Computed values

PrPtGeSi2 in Imm2 by DFT-r2SCAN => volume per atom 18.7 Å³ per atom
Ag2BrCl in P4/mmm by r2SCAN+rVV10 => total magnetic moment per atom 0.00 μ_B/atom
Y-Ni-Ga compound Y₂Ni₂Ga in Immm, No. 71 by DFT-r2SCAN => total magnetic moment per atom 0.00 μ_B/atom
zirconium aluminum hydride (Zr₂Al₆H) in P4/mmm, No. 123 by DFT-r2SCAN => total magnetic moment per atom 0.00 μ_B/atom
4H-SiC, doped with 10^17.5 cm⁻³ Al, grown at 1500 °C with anion share 1 by r2SCAN (remark: an upper limit) => log10 of the compensating charge concentration in cm⁻³ 12
rhenium aluminum silicide (ReAlSi) in Cmcm, No. 63 by DFT-r2SCAN => formation enthalpy -0.47 eV per atom
BaHg in Pm-3m by DFT-PBE => density 7.55 g/cm^3, signed distance to the hull of all other phases (positive above) -89 meV atom⁻¹, cohesive energy 1.58 eV per atom, Fermi-level density of states 0.71 per eV per atom
WTe2 in Pnma by r2SCAN+D4 => volume per atom 26.6 Å³ per atom
Ge1 O3 Sn1 in R3̄, No. 148 by HSE06+D3 => total magnetic moment per atom 0.00 μ_B/atom
rubidium yttrium selenide (RbYSe₂) in R3̄m, No. 166 by DFT-HSE06 => calculated E_gap 2.78 eV
HfO2: polar orthorhombic HfO2 with 1 Al, 1 La and 1 O added, and 2 Hf removed, in charge state −2, structure 43d53b by DFT-r2SCAN => total energy change from the initial state -1.25 eV
Br1 C1 Gd3 N1 in P3m1, No. 156 by DFT-r2SCAN => density 8.20 g/cm^3, signed distance to the hull of all other phases (positive above) 55 meV atom⁻¹, cohesive energy 5.58 eV per atom, Fermi-level density of states 0.19 per eV per atom
Si:B ([B] = 10^20 cm⁻³) grown at 1200 °C by r2SCAN => decimal logarithm of the hole number density per cubic centimetre 20.00, chemical-potential supersaturation -0.0717 eV
Th-Cu-Sn compound Th₃Cu₄Sn₄ in Immm, No. 71 by DFT-r2SCAN => density 9.77 g/cm^3, signed distance to the hull of all other phases (positive above) 86 meV atom⁻¹, cohesive energy 4.63 eV per atom, Fermi-level density of states 0.35 per eV per atom
Nb5 S4 Se6 in P6̄m2, No. 187 by DFT-PBE => formation enthalpy -0.94 eV per atom
Re2AlSi3 in Amm2 by DFT-r2SCAN => formation enthalpy -0.33 eV per atom